Simulation summary

| Compound | System | Method | Remark | Result |
|---|---|---|---|---|
| Si0.5Ge0.5(100)-(2×1), with one H on each dimer atom | etch step (*Ge)SiH3 + *Ge-H → *Ge + *Ge + SiH4(g) (SiH4 leaving, with a neighbour's H; once the site has reacted with 2 H2), at the Si that starts bonded to H at 1.48, H at 1.48, H at 1.49 and Ge at 2.39 Å, whose 2.39 Å bond breaks, 1.22 nm² cell | rev-vdW-DF2//r²SCAN+rVV10 | not checked against measurements; may include the relief of strain in an etched pit; one random arrangement of the alloy | reaction energy, products adsorbed (before desorption) 0.49 eV |
| Rh(1,5-cyclooctadiene)* → Rh(cyclo[CH$_{2}$CH$_{2}$CHCHCH$_{2}$CHCHCH])* + H* on the Rh(100) surface | cod: 1,5-cyclooctadiene | rev-vdW-DF2 | this method puts whole depositions too far uphill | reaction energy relative to isolated adsorbed species, without coadsorbate interactions 0.06 eV |
| reaction Al(CH3)* + H* → Al* + CH4* on Al/Cu-terminated η2-CuAl(001) (axes b < c < a) | - | r²SCAN+rVV10//rev-vdW-DF2 | this method puts whole depositions too far uphill | reaction energy relative to isolated adsorbed species, without coadsorbate interactions -0.10 eV |
| the reaction CHCCH* → CHCC* + H* on Al/Ru-terminated RuAl(110) | - | optB88-vdW//rev-vdW-DF2 | not checked against measurements | reaction energy relative to isolated adsorbed species, without coadsorbate interactions -0.26 eV |